Simulation summary

| Formula | Symmetry | Case | Method | Remark | Result |
|---|---|---|---|---|---|
| second transition state for W–O bond cleavage in WO2(OH)-OWO2OH (WO3 cluster model) by HCl in aqueous solution | - | 3 further explicit waters, etchant at 1 mol/L, its parts already together, a path on which the metal first binds the new group; at this point: H transfer | B3LYP-D4/C-PCM | - | length of the W–O bond to the leaving group 2.226 Å; unsigned wavenumber of the imaginary mode 319 1/cm |
| amorphous TiO2 with 4.1 OH per nm² | - | reaction Ru(tmm)(CO)3 → Ru(tmm)(CO)2* + CO (Ru(tmm)(CO)3 = tricarbonyl(trimethylenemethane)ruthenium) at a full inhibitor layer of bis(dimethylamino)dimethylsilane (bound by SiMe2(NMe2)2 + H* → SiC4H12N* + C2H7N; 2.0 per nm²), less one molecule per cell,, 1.46 nm² cell | r2SCAN+rVV10 | one patch of a glass that a learned potential made | q_Bader of the reacting O atom at the transition state -1.09 e; q_Bader of the reacting Ru atom at the transition state 0.88 e; q_Bader of the reacting C atom at the transition state 1.14 e |
| gas-phase dissociation InCp → In + Cp | - | - | PBE0-D3(BJ)//ωB97X-D3(BJ) | not checked against measurements | ΔE_diss(0 K) 3.12 eV |
| amorphous SiO2 film surface with an areal OH density of 4.1/nm² | - | MoO2Cl2 adsorbed on a full inhibitor layer of tris(dimethylamino)(methyl)silane (bound by SiMe(NMe2)3 + H* → SiC5H15N2* + C2H7N; 1.4 per nm²), 1.45 nm² surface unit cell | optB88-vdW//r2SCAN+rVV10 | not checked against measurements; one patch of a glass that a learned potential made; the slab has a lower form | molecular adsorption energy (negative if bound) -0.73 eV |
| parallel bilayer of Bi2Se3 on InSe in AbbA BcAbC stacking | - | stacking written from the bottom layer up, anion sites capitalized, lattice mismatch fully accommodated by strain | rev-vdW-DF2 | not checked against measurements | ΔV (top vacuum − bottom vacuum) -18.7 mV; interlayer shear phonon frequency with the layers treated as rigid 12.0 1/cm; rigid-layer breathing mode frequency 21.6 1/cm |
| the reaction cyclo[C(CHCH)CCCHCHCH]* → cyclo[C(CHC)CCCHCHCH]* + H* on Mo(321) | - | - | optB88-vdW//rev-vdW-DF2 | the same calculation in rev-vdW-DF2 missed its lab check | intrinsic activation energy of the surface step, from the adsorbed reactant 0.46 eV |
| PdAl | P213 | Al on Pd's site | r2SCAN + dilute-defect thermodynamics | not checked against measurements | effective formation energy at 300 °C in the stoichiometric crystal 1.57 eV; apparent defect formation energy at 300 °C, 0.2 at.% excess Al 0.00 eV; apparent defect formation energy at 300 °C, 0.2 at.% excess Pd 3.14 eV |
| amorphous InZnO_x (In/Zn = 1/1) | - | In atom (bonded to 5 O at 2.05 to 2.23 Å), undefected host, quenched structure no. 4 | LAK on r2SCAN geometries | such values missed their lab check, which had only other elements; a learned potential made the glass | ¹¹⁵In nuclear quadrupole coupling constant (C_Q) 400 MHz |
| amorphous La2Si2O7 | - | reaction La-O + H2O → La-OH + H-O of one molecule with one La-O bond, at one 2.51 Å bond picked as typical, with the attacked La bonded to 7 O, and the leaving O to 1 Si and 2 La at angles of 97° and 136° to the bond | PBE0-D3(BJ) on r2SCAN+rVV10 geometries | not checked against measurements; a learned potential made the glass; other bonds change too; the search is unsure in glasses with a metal | insertion energy of the intact molecule from the gas phase to a site beside the bond in the empty glass -0.28 eV |
| isolated slab with 6 metal-atom layers built from bulk P42/nmc ZrO2 in the (001) orientation | - | reference cell for hkl: 3.6 × 3.6 × 5.2 Å, adsorbate loading per face: 1 HF per 26 Å² | HSE06 on r2SCAN+rVV10 geometries | not checked against measurements | energy of the uncleaved crystal above the bulk monoclinic phase (space group P21/c) 95.3 meV per cation |
| CrB-type SrSi | Cmcm | r2SCAN structure, axes c < a < b | HSE06 hybrid DFT | - | (ρ₀λ)_a, constant mean free path 52.7 ×10⁻¹⁶ Ω m²; b-axis ρ₀λ figure of merit in the constant-mean-free-path approximation 96.3 ×10⁻¹⁶ Ω m²; ρ₀λ product along c (constant mean free path approximation) 30.7 ×10⁻¹⁶ Ω m²; ratio λ/⟨σ⟩ of mean free path to direction-averaged conductivity (constant λ) 48.5 ×10⁻¹⁶ Ω m² |
| a shorted capacitor of polar (Pca21) Hf0.5Zr0.5O2 (001) between Ta-ended TaN(111) electrodes | - | 8 cation planes thick, ordered alloy, rock-salt TaN strained to fit the film, abrupt single-domain model, polarization counted from cubic fluorite, polarized from bottom to top, with one O vacancy in the outermost layer at the top interface, one per 79 Å², neutral cell, planes counted from the interface that the polarization points away from | r2SCAN+rVV10 | not checked against measurements; an electrode reconstructed | cation–anion polar displacement along the film normal in cation plane 2 0.30 Å; cation–anion polar displacement along the film normal in cation plane 3 0.31 Å; cation–anion polar displacement along the film normal in cation plane 4 0.32 Å; cation–anion polar displacement along the film normal in cation plane 5 0.32 Å; cation–anion polar displacement along the film normal in cation plane 6 0.33 Å; cation–anion polar displacement along the film normal in cation plane 7 0.32 Å |